First-principles data

When SrCu₂SiS₄(100) [I4̄2m] (d_slab = 9.2 Å) is calculated with r²SCAN, the surface energy per unit area is 0.43 J m⁻².